Computed values

Within r²SCAN, tetragonal B3As2Sb (I-4m2) ([001], [110] shear strain component = +2.25%) is found to have an E_strain of 3.201 meV/atom and a shearing stress (τ) of 3.011 GPa.

monoclinic GaAl3N3P (Cm) (-3% equibiaxial strain in (010)) was studied in r²SCAN, where its E_strain equals 22.10 meV/atom and its half-trace of the in-plane stress tensor (compression negative) equals -9.206 GPa.

Within GGA-PBEsol, monoclinic Ag2Ga2S3Te (C2) (-1.5% equibiaxial strain in (010)) is found to have an E_strain of 2.123 meV/atom and a half-trace of the in-plane stress tensor (compression negative) of -0.995 GPa.

rock-salt TiN (Fm-3m) ([001], [110] shear strain component = +3.6%) was studied in PET-OMAD-S (machine-learned potential), where its E_strain equals 4.906 meV/atom and its shearing stress (τ) equals 4.610 GPa.

rhombohedral Sc2SbAsO6 (R3m) (+0.8% equibiaxial strain in (10-10)) was studied in r²SCAN-L, where its E_strain equals 0.669 meV/atom and its half-trace of the in-plane stress tensor (compression negative) equals 1.053 GPa.

rhombohedral NaBi2TaO6 (R3) (-1.5% equibiaxial strain in (10-10)) was studied in SevenNet-l3i5 (machine-learned potential), where its E_strain equals 1.708 meV/atom and its half-trace of the in-plane stress tensor (compression negative) equals -1.244 GPa.

Within r²SCAN, zinc-blende HgTe (+2% [111] uniaxial strain, lateral dimensions fixed) is found to have an E_strain of 2.912 meV/atom and a uniaxial stress σ (positive in tension) of 1.303 GPa.

rhombohedral HgCd4STe4 (R3m) (+1.6% equibiaxial strain in (0001)) was studied in GAM, where its E_strain equals 2.489 meV/atom and its half-trace of the in-plane stress tensor (compression negative) equals 0.907 GPa.

Within BEEF-vdW, hexagonal N (P6_3/mmc) (under uniaxial strain of +4.5% in the [11-20] direction) is found to have an E_strain of 0.672 meV/atom and a uniaxial stress σ (positive in tension) of 0.122 GPa.

trigonal SiP (P-3m1) (+1% equibiaxial strain in (0001)) was studied in r²SCAN+D3(BJ), where its E_strain equals 2.616 meV/atom and its half-trace of the in-plane stress tensor (compression negative) equals 2.053 GPa.

monoclinic CdIn2GeSbAs3 (Cm) (under uniaxial strain of +1.5% in the [010] direction) was studied in SevenNet-l3i5 (machine-learned potential), where its E_strain equals 0.990 meV/atom and its uniaxial stress σ (positive in tension) equals 0.715 GPa.

orthorhombic Y2ScInN4 (Cmmm) (-1.2% equibiaxial strain in (001)) was studied in PET-OMat-S (machine-learned potential), where its E_strain equals 4.330 meV/atom and its half-trace of the in-plane stress tensor (compression negative) equals -4.309 GPa.

Within GGA-PBEsol, zinc-blende CdTe (F-43m) (-1% biaxial strain in the (110) plane) is found to have an E_strain of 1.404 meV/atom and a half-trace of the in-plane stress tensor (compression negative) of -0.658 GPa.

orthorhombic Sc2Ru2Al (Immm) (-0.8% equibiaxial strain in (001)) was studied in PET-OMat-S (machine-learned potential), where its E_strain equals 1.898 meV/atom and its half-trace of the in-plane stress tensor (compression negative) equals -2.152 GPa.

Within PET-OMat-S+D3(BJ) (machine-learned potential), SrCdAsI (R-3m) (+1% biaxial strain in the (0001) plane) is found to have an E_strain of 1.279 meV/atom and a half-trace of the in-plane stress tensor (compression negative) of 0.624 GPa.

rhombohedral LaFClI (R3m) (+0.75% equibiaxial strain in (0001)) was studied in PET-MAD-S 1.6+D3(BJ) (machine-learned potential), where its E_strain equals 1.263 meV/atom and its half-trace of the in-plane stress tensor (compression negative) equals 0.948 GPa.